Simulation summary

Formula	Symmetry	System	Theory	Remark	Result	expt.
Li3CrH6	C2/m	-	DD-r2SCANH	-	largest spin moment on one atom 3.053 μB	-
As₃BiRu₂	No. 6	-	MVS	-	onset of strong absorption (10 per μm) 1.095 eV; reflectance at 589 nm 46.50 %; refractive index at 589 nm 4.847; extinction coefficient at 589 nm 1.432; refractive index at 193 nm 1.291; extinction coefficient at 193 nm 2.640	-
LaY2Co2B2C3	I4/mmm	-	r2SCAN	-	density of states within about 0.2 eV of the Fermi level 0.530 states/eV per atom; spin polarisation near the Fermi level -46.74 %; largest spin moment on one atom 0.869 μB	-
F₆GaH₆InN₂	No. 8	under biaxial strain of -1% in the (001) plane	mBJ	doubtful	hole mass (harmonic mean over directions) 4.746 m_e	-
La₂Ni₂O₅	No. 15	under 2 GPa pressure	PBEsol	doubtful	volume 11.9 Å³ per atom	-
GeO₄Sc₂	No. 227	-	LAK	-	calculated band gap 2.46 eV	-
CdInSbSe	No. 160	-	LDA	doubtful: it includes the strain energy of another functional's geometry	formation energy -0.28 eV per atom	-
S₄Se₂Sn₂Ta	No. 12	-	HSE06	-	density of states within about 0.2 eV of the Fermi level 0.194 states/eV per atom	-
FeNiPdPt	No. 10	-	WC	-	density of states within about 0.2 eV of the Fermi level 0.978 states/eV per atom; mean Fermi velocity 3.058 10⁵ m/s; spin polarisation near the Fermi level -62.07 %; largest spin moment on one atom 3.044 μB	-
In₂O₃	No. 36	under biaxial strain of +1.5% in the (001) plane	PBEsol	-	energy relative to the unstrained cell 2.716 meV/atom; mean in-plane stress, positive in tension 1.491 GPa	-
BiCaLi	No. 194	-	PBEsol	-	lowest optical phonon at the zone centre (negative if imaginary) -70.59 cm⁻¹	-
Y2Si2Se7	C2/m	-	PBEsol	doubtful	mean electronic relative permittivity 8.787; long-wavelength refractive index (mean over directions) 2.964	-
KPZn	No. 187	in the unit cell of RbZnP	optB88-vdW	-	bulk modulus 36 GPa	-
orthorhombic BaO₃Si	-	under biaxial strain of -1.2% in the (001) plane	HSE06	-	onset of strong absorption (10 per μm) 7.591 eV; reflectance at 589 nm 6.338 %; refractive index at 589 nm 1.673; extinction coefficient at 589 nm 0.000; refractive index at 193 nm 1.886; extinction coefficient at 193 nm 0.000	unstrained BaO3Si (P212121): refractive index = 1.67
CNb₂Se₂	No. 164	-	optB88-vdW	-	volume 17.7 Å³ per atom	-
Al₂LuO₆Y	No. 123	-	HSE06	-	formation energy -3.29 eV per atom	-
Al₂Be₈CoIr	No. 115	+1% [100] uniaxial strain, lateral dimensions fixed	PBEsol	-	calculated band gap 0.39 eV	-
coesite (SiO2)	C2/c	-2% biaxial strain in the (100) plane	SevenNet-0 (machine-learned potential)	-	energy relative to the unstrained cell 6.128 meV/atom; mean in-plane stress, positive in tension -4.180 GPa	-
Al₄As₂GaInP₄	No. 8	-	B3LYP	-	calculated band gap 2.76 eV	-
Cu₂O₄Y	No. 88	under biaxial strain of +3% in the (001) plane, other dimensions fixed	PBEsol	-	spin polarisation near the Fermi level 22.26 %; largest spin moment on one atom 0.229 μB; energy relative to the unstrained cell 18.75 meV/atom; mean in-plane stress, positive in tension 9.180 GPa	-
AgBC₄N₃P	No. 160	uniaxial strain ∥ [112̄0]: -1.2%	PBE0-1/3	-	calculated smallest direct gap 6.579 eV	-
BaCu₄Se₃	No. 63	under biaxial strain of +3% in the (100) plane	SevenNet-0 (machine-learned potential)	-	energy relative to the unstrained cell 8.163 meV/atom; mean in-plane stress, positive in tension 2.126 GPa	-
B₂Fe₅Hf	No. 71	-	PBEsol+DMFT	-	calculated band gap 0.00 eV	-
Al₄As₄GaSb	No. 119	-	SCAN	-	hole mass (harmonic mean over directions) 0.222 m_e	-
Co₅Ir₄Ni	No. 123	-	r2SCAN	-	density of states within about 0.2 eV of the Fermi level 1.010 states/eV per atom; spin polarisation near the Fermi level -31.71 %; largest spin moment on one atom 2.139 μB	-
2H-Te₂W	-	under 4 GPa pressure	r2SCAN+rVV10	-	volume 23.8 Å³ per atom	-
Cd₂HgMgS₄	No. 156	in the unit cell of MgCd₂HgSe₄	PET-OMat-S (machine-learned potential)	-	elastic constant C44 16.30 GPa; Poisson's ratio (Hill average) 0.222; longitudinal speed of sound in a polycrystal 3.500 km/s; transverse speed of sound in a polycrystal 2.093 km/s; elastic Debye temperature 223.5 K	-
C₃H₃BrN₂O₃	No. 11	-	mBEEF	doubtful: it includes the strain energy of another functional's geometry	formation energy -0.14 eV per atom	-
Hg₅SSeTe₃	No. 160	-	Stillinger-Weber (force field)	without LO-TO splitting	highest zone-center phonon 319 cm⁻¹	-
AuPdTi₈Zn₂	No. 139	-	LDA	doubtful: it includes the strain energy of another functional's geometry	formation energy -0.28 eV per atom	-
C₆H₉N₅Pd	No. 2	-	HSE06+D3(BJ)	doubtful	hole mass (harmonic mean over directions) 4.634 m_e	-
As₃BIn₄Sb₂	No. 160	-	HSE06	-	density of states within about 0.2 eV of the Fermi level 0.082 states/eV per atom	-